Simulation summary

Compound & Space group & System & Method & Work function [eV] \\
\hline
strontium platinum germanide SrPt$_{2}$Ge & P6$_{3}$/mmc, hexagonal & (10$\bar{1}$0)-oriented surface, t$_{film}$ = 7.5 Å & r2SCAN & 3.58 \\
Fe-Co compound Fe$_{7}$Co$_{2}$ & P$\bar{3}$m1, trigonal & (10$\bar{1}$0)-oriented surface, t$_{film}$ = 10.3 Å & HSE06 & 4.26 \\